With PBEsol (partly with r2SCAN force constants) + T-matrix and Boltzmann transport, we obtain for the Cu_i defect in m-HfO2 (defect charge +1, conc. 1E20 cm-3, temp. 300 K, relaxation-time approx., w/o free-carrier scattering) (remark: the same calculation in r2SCAN missed its lab check on dopants that give free carriers; the defect's scattering is probably a little low; the host's anharmonic force constants fit less well than usual) a phonon frequency (below which 50% of the heat is carried) of 2.3 THz and a phonon mean free path (below which 50% of the heat is carried) of 37 nm.

Calculations on the La_Zn defect in rhombohedral zinc indium gallium oxide (ZnInGaO4) (R3m) (modeled as ordered, q = +1 defects at 1E20/cm³, 300 K, single-mode relaxation-time approximation, no phonon scattering by electrons or holes) with PBEsol (partly with r2SCAN force constants) + T-matrix and Boltzmann transport (remark: the same calculation in r2SCAN missed its lab check on dopants that give free carriers; the defect's scattering is probably a little low; the real, disordered material conducts heat much less well) yield a phonon frequency (below which 50% of the heat is carried) of 1.8 THz and a phonon mean free path (below which 50% of the heat is carried) of 69 nm.